Simulation summary

* amorphous In-Ga-Zn oxide (In:Ga:Zn = 2:1:2), O atom (bonded to 4 In and 1 Zn; 3.53 Å from the defect) at an O vacancy holding one H (charge +1; as H on metal; the missing O was bonded to 2 Ga and 1 Zn; nearest metals Ga at 1.8 Å, Zn at 2.1 Å, Ga at 2.3 Å, Zn at 2.9 Å and In at 3.2 Å): LAK on r2SCAN geometries (remark: such values missed their lab check; a learned potential made the glass; the sign means little, as η is near 1) ¹⁷O quadrupolar coupling constant C_Q 1.65 MHz
* clean Si(001)-2×1, reaction SiH2Cl2(g) → SiHCl2* + H* (dissociative adsorption; SiHCl2 goes to the C atom and H to the Si atom) at the two atoms of one dimer (bare Si and bare C), 2.36 nm² cell: r2SCAN+rVV10 new Si-C bond length in the product 1.85 Å, new H-Si bond length in the product 1.49 Å
* Si2ON2 (space group Cmc21), interstitial P: DFT-HSE06 (remark: a lower state may be missing; this method missed its lab check on levels) E_ZPL (hole capture, initial charge -1) 3.37 eV, dFC (hole capture, initial charge state -1) 1.07 eV, mean phonon energy ħω for hole capture at q = -1 68 meV, lower bound on the HR factor for hole capture at charge -1 15.8, crossing-point barrier for nonradiative multiphonon hole capture by the center in charge state -1 1.23 eV, emission peak energy for radiative hole capture in charge state -1 2.30 eV
* gaseous Mo(OAc)3, name: tris(acetato)molybdenum: binary-encounter-Bethe (BEB) theory on Hartree-Fock orbitals with an ωB97M-V threshold (remark: not checked against measurements; Hartree-Fock's electronic state may differ from DFT's) σ_max (total electron-impact ionization) 24.0 Å², electron energy at the peak of the ionisation cross section 92 eV
* (01-12) GaF3 at the fivefold site, ligand transfer F* + BCl3 → Cl* + BFCl2, which hands Cl to a top Ga atom (originally bonded to 5 F), in-plane supercell area: 2.01 nm2: r2SCAN+rVV10 (remark: not checked against measurements; the ligand ends on another atom) reaction energy from the separated reactants to the separated products -0.82 eV, energy to desorb the gaseous product 0.26 eV
* CuAu-ordered GaAlAs2, Zn interstitial, chemically ordered alloy: DD-RSH-CAM shortest Zn–As bond length, q = +2 2.50 Å, shortest Zn–As bond length, q = +1 2.53 Å, shortest Zn–Al bond length, q = 0 2.57 Å
* bare Pt(111) slab, one impact of a neutral 6.8 eV Xe atom, incidence angle 45° from the surface normal, impact parameters 0.89 and 1.11 Å to two top-layer Pt atoms, slab at 0 K, at peak force on the projectile: r2SCAN+rVV10 on r2SCAN geometries (remark: not checked against measurements; one trajectory, not a mean) system potential energy measured from that of the unperturbed target and the free projectile 3.03 eV
* polar o-phase (Pca21) ZrO2 (111) film with 5 layers of metal ions and vacuum on both sides, spontaneous polarization along c, positive termination gains 1 Cl⁻ and negative termination gains 1 H⁺, both per 46 Å²: r2SCAN on r2SCAN+rVV10 geometries (remark: not checked against measurements; sensitive to the arrangement of H) vacuum level of the positively polarized surface relative to the negatively polarized surface 1.28 eV
* bare tungsten(110), dichlorobis(cyclopentadienyl)hafnium adsorbed on a full inhibitor layer of acetylacetone (enol) (bound by Hacac → C5H7O2* + ½ H2; 2.7 per nm²), 1.48 nm² periodic slab model: rev-vdW-DF2//r2SCAN+rVV10 (remark: not checked against measurements) molecular adsorption energy (negative if bound) -0.45 eV
* a-Ga2O3, O atom (bonded to 4 Ga; 3.46 Å from the defect) at interstitial H (charge -1; as H on metal; nearest metals Ga at 1.6 Å, Ga at 2.5 Å, Ga at 2.6 Å, Ga at 2.8 Å and Ga at 3.7 Å): HSE06 on r2SCAN geometries (remark: such values missed their lab check; a learned potential made the glass; usually not the lowest form at this charge; includes a lasting rearrangement of the glass) ¹⁷O quadrupolar coupling constant C_Q 2.83 MHz
* the reaction WCl5(g) + 9/2 SiH4(g) → WSi2(s) + 5/2 SiCl2(g) + 9 H2(g): rev-vdW-DF2 (remark: this method missed its lab check, putting depositions too far uphill) ΔE_rxn (electronic) -1.15 eV, Gibbs reaction energy at 200 °C, all gases at 1 bar each -4.84 eV, Gibbs reaction energy at 300 °C, all gases at 1 bar each -5.53 eV, Gibbs reaction energy at 400 °C, all gases at 1 bar each -6.24 eV
* methylated amorphous SiO2 (a model of SiOCH), with 2.8 Si-CH3 and 1.4 OH per nm², reaction O-H* + Ru(EtCp)2 → O-Ru(EtCp)* + EtCpH (Ru(EtCp)2 = bis(ethylcyclopentadienyl)ruthenium) at a full inhibitor layer of benzoic acid (bound by PhCOOH + OH* → C7H5O2* + H2O; 0.7 per nm²), 1.45 nm² cell: ωB97M-V//r2SCAN+rVV10 (remark: not checked against measurements; an unconfirmed saddle; one patch of a glass that a learned potential made; the slab may have a lower form) transition-state energy referenced to the reactants at infinite separation 1.92 eV, activation barrier relative to the adsorbed state 2.83 eV, inhibitor-induced shift in transition-state energy (inhibited minus uninhibited surface, each at its best site) 0.48 eV
* reactant complex (RC) for C6H5NH2 + Si(OH)(OSiH3)3 → H2O + Si(OSiH3)3(NHC6H5) in the gas phase, singlet; second reactant: a molecular model of a lone silanol; surface modeled: silica: PBE0-D3(BJ)//ωB97X-D3(BJ) (remark: not checked against measurements) enthalpy at 298 K with respect to the infinitely separated reactants -31.3 kJ/mol
* the aqueous oxidation of the Si-C bond of Si(OH)3-CH3 (a cluster model of a low-k organosilicate) by H2SO5, 3 further explicit waters, etchant at 1 mol/L, its parts already together, multistep oxidation: PBE0-D3(BJ)/SMD//B3LYP-D4 (remark: this method missed its lab check) largest free energy barrier at 25 °C measured from the reactants or any preceding minimum 137.4 kJ/mol, log10 of the reaction rate per bond in 1/s from the Eyring equation at 25 °C with the preassociated etchant complex at 1 M -11.3
* rutile SnO2 (space group P42/mnm), F on O's site next to a vacancy of Sn, in its lowest form at each charge: DD-r2SCAN (remark: the supercell may bias an open shell's anisotropy; not checked against measurements) strain derivative of the defect formation energy, dE_f/dε, for biaxial tension in the (001) plane, q = -2, EF at the VBM -199 meV/%, dE_f/dε for uniaxial stress ∥ [100] (ε > 0 in tension, q = -2, EF = E_VBM, min. over orientations) -51 meV/%, max. dE_f/dε over orientations (uniaxial stress ∥ [100], tensile ε > 0, q = -2, EF = E_VBM) -28 meV/%
* perovskite SrHfO3 with 1 N and 1 F both substituting for O per 8 formula units, most stable configuration found, fully relaxed, P1 symmetry, pseudocubic a ≤ b ≤ c, clamped single-domain values at 0 K: DFT (LDA) (remark: not checked against measurements) c-axis large-signal dielectric constant κ for a ±1 MV/cm field swing 27.0, change in c-axis polarization from 0 to 1 MV/cm 2.30 μC/cm², stored energy density at 1 MV/cm along the c axis 1.15 J/cm³
* gas-phase dissociative ionization e⁻ + SiH2(NCMe) → SiH2 + MeCN⁺ + 2 e⁻, NCMe: acetonitrile: PBE0-D3(BJ)//ωB97X-D3(BJ) (remark: not checked against measurements) thermodynamic threshold energy at 0 K 12.86 eV
* hafnium on the indium site with added hydrogen near the interface of a-HfO2 on a-In2O3, distance from interface 1 into the amorphous In2O3: 3.0 Å: DFT-r2SCAN (remark: one site in one model; not checked against measurements) E_bind of H (isolated-atom reference, positive = stable against loss of the atom), same charge +2 with and without the atom 5.03 eV, binding energy Eb referenced to an isolated H atom, positive for a bound state, for the Fermi level at the middle of the amorphous In2O3 band gap 4.24 eV, energy required to remove the H atom to a free atom, with the Fermi level at the CBM of amorphous In2O3 3.68 eV
* AlI2 on Al-terminated Al3Ta(110): r2SCAN+rVV10//rev-vdW-DF2 (remark: the same calculation in rev-vdW-DF2 missed its lab check) formation energy with Al(s), HI(g) and H2(g) as reference states -3.49 eV
* a free-standing (101) film of 6 cation layers cut from polar orthorhombic (Pca21) HfO2, polar axis c, 1×2 cell, with 1 × (O²⁻ added on the positive face and O²⁻ taken off on the negative face) per 73 Å² cell: r2SCAN+rVV10 (remark: not checked against measurements) d_1,2 (cation layers numbered from the P+ surface) 1.593 Å, d_2,3 (cation layers numbered from the P+ surface) 1.900 Å, d_3,4 (cation layers numbered from the P+ surface) 1.769 Å, d_4,5 (cation layers numbered from the P+ surface) 1.844 Å, d_5,6 (cation layers numbered from the P+ surface) 1.686 Å
* fluorine interstitial (F_i) in amorphous In-Zn oxide with In:Zn = 2:1, fluoride site at q = -1, bond lengths F–Zn 2.01 Å and F–In 2.24 Å, EF at the CBM, referenced to ½F2: HSE06 (relaxed in HSE06) (remark: a learned potential made the glass; not checked against measurements; one site in one model; the glass itself moved as HSE06 relaxed it) formation energy in charge state -1 -3.34 eV
* In1 Ni2 Zr2 (space group P4/mbm), r2SCAN-optimized geometry: LAK ballistic conductance per unit area across the (001) plane 0.744 ×10¹⁵ S/m², ballistic conductance per unit area across the (100) plane 0.309 ×10¹⁵ S/m², ballistic conductance per unit area across the (110) plane 0.288 ×10¹⁵ S/m², ballistic conductance per unit area across the (101) plane 0.687 ×10¹⁵ S/m², ballistic conductance per unit area across the (111) plane 0.647 ×10¹⁵ S/m²
* Al1 N1, Ta interstitial: DFT-r2SCAN (remark: the spin is unsure; a lower state may be missing; the guest may have taken a host atom's site) no. of unpaired electrons for defect charge +4 1, m_loc(Ta), q = +4, PAW-sphere projection 0.40 μ_B
* MoN(CO)3 adsorbed on Mo/N-terminated β-Mo2N(001): rev-vdW-DF2 r_max(C–O), adsorbate-internal bonds 1.36 Å, intramolecular Mo–N bond length of the adsorbed species 1.96 Å